HSE06 predicts that Mn<sub>4</sub>AlZn<sub>3</sub> (space group I4/mmm) has an atomic volume of 15.5 Å³ per atom.